ωB97X-D3(BJ) gives the gas-phase reaction SiClI(CH3)2 + HI → SiClI2CH3 + CH4 a length of the reacting Si–C bond in the first reactant of 1.85 angstrom, a MBO of the reacting Si–C bond in reactant 1 of 1.17, a q_Hirshfeld(Si) in the first reactant of 0.34 e, a r(H-I) for the reacting bond of reactant 2 of 1.61 angstrom and a Mayer bond order (MBO) of the reactive H–I bond in the second reactant of 0.99.
ωB97X-D3(BJ) predicts that the gas-phase In(CH3)3 + Si2Cl6 silylation product complex before separation into In(SiCl3)(CH3)2 and SiCl3CH3 (singlet spin state) has a Si–C separation for the bond created by the reaction of 1.83 angstrom and a MBO(Si–C) for the bond formed during the reaction of 1.20.
B3LYP-D4/C-PCM predicts that the second intermediate in the aqueous cleavage of the Si-C bond of SiF3-CH2NH2 (a cluster model of a low-k film, as made or after a plasma) by HF (3 further explicit waters, etchant at 1 mol/L, associative path; at this point: adduct) has an interatomic distance r(Si-C) for the bond to the departing group of 1.935 angstrom, a new Si–O bond length of 2.026 angstrom and an angle subtended at the central atom by the added group and the leaving group of 87 degrees.
B3LYP-D4/C-PCM gives the third transition state in the aqueous cleavage of the Si-C bond of Si(OH)F2-CH3 (a cluster model of a low-k organosilicate) by F⁻ with NH4⁺ (3 further explicit waters, etchant at 1 mol/L, its parts already together, associative path; at this point: 2 H transfers) an interatomic distance r(Si-C) for the bond to the departing group of 1.928 angstrom and an unsigned wavenumber of the imaginary mode of 290 1/cm.
B3LYP-D4/C-PCM predicts that the second transition state in the aqueous cleavage of the Si-C bond of Si(CH3)(OH)2-CH3 (a cluster model of a low-k organosilicate) by HF2⁻ (3 further explicit waters, etchant at 1 mol/L, associative path; at this point: Si-C breaks and H transfer) has an interatomic distance r(Si-C) for the bond to the departing group of 2.343 angstrom and an unsigned wavenumber of the imaginary mode of 662 1/cm.
ωB97X-D3(BJ) predicts that the Co(CH2CHCH2)(CO)3 + SiH(CH3)3 → CoH(CO)3 + Si(CH2CHCH2)(CH3)3 ligand-exchange transition state in the gas phase (on the singlet surface) has a r_Si–C (forming bond) of 2.16 angstrom and a Mayer bond order of the forming Si-C bond of 0.59.
B3LYP-D4/C-PCM predicts that the intermediate in the aqueous cleavage of the Si-C bond of SiF3-CH2SiH3 (a cluster model of SiC or SiCO) by water (helped by NH3) (3 further explicit waters, etchant at 1 mol/L, associative path; at this point: adduct) has an interatomic distance r(Si-C) for the bond to the departing group of 1.865 angstrom, a new Si–O bond length of 1.684 angstrom and an angle subtended at the central atom by the added group and the leaving group of 123 degrees.
ωB97X-D3(BJ) predicts that the Al(CH3)2Cl + SiH2I2 → Al(CH3)ClI + SiH2ICH3 ligand-exchange transition state in the gas phase (on the singlet surface) has a r_Si–C (forming bond) of 2.31 angstrom and a Mayer bond order of the forming Si-C bond of 0.50.
B3LYP-D4/C-PCM gives the first intermediate in the aqueous cleavage of the Si-C bond of SiF3-CH2NH2 (a cluster model of a low-k film, as made or after a plasma) by OH⁻ (3 further explicit waters, etchant at 1 mol/L, associative path; at this point: adduct) an interatomic distance r(Si-C) for the bond to the departing group of 1.891 angstrom, a new Si–O bond length of 1.675 angstrom and an angle subtended at the central atom by the added group and the leaving group of 121 degrees.
B3LYP-D4/C-PCM gives the first transition state in the aqueous cleavage of the Si-C bond of Si(OH)3-CH3 (a cluster model of a low-k organosilicate) by HF2⁻ (2 further explicit waters, etchant at 1 mol/L, associative path; at this point: Si-F forms) an interatomic distance r(Si-C) for the bond to the departing group of 1.857 angstrom, an unsigned wavenumber of the imaginary mode of 150 1/cm, a length of the partially formed Si-F bond of 2.232 angstrom and a ∠(incoming group···central atom–leaving group) of 84 degrees.
ωB97X-D3(BJ) predicts that the W(CH3)6 + Si2H6 → WH(CH3)5 + CH3SiH2SiH3 ligand-exchange transition state in the gas phase (on the singlet surface) has a r_Si–C (forming bond) of 2.00 angstrom and a Mayer bond order of the forming Si-C bond of 0.81.
B3LYP-D4/C-PCM predicts that the first intermediate in the aqueous cleavage of the Si-C bond of SiF3-CH2SiH3 (a cluster model of SiC or SiCO) by water (helped by ethylenediamine) (3 further explicit waters, etchant at 1 mol/L, associative path; at this point: adduct) has an interatomic distance r(Si-C) for the bond to the departing group of 1.870 angstrom, a new Si–O bond length of 1.666 angstrom and an angle subtended at the central atom by the added group and the leaving group of 122 degrees.
B3LYP-D4/C-PCM predicts that the first transition state in the aqueous cleavage of the Si-C bond of SiF3-CH2F (a cluster model of a low-k film, as made or after a plasma) by HF (3 further explicit waters, etchant at 1 mol/L, associative path; at this point: Si-F forms, Si-O forms and H transfer) has an interatomic distance r(Si-C) for the bond to the departing group of 1.907 angstrom and an unsigned wavenumber of the imaginary mode of 133 1/cm.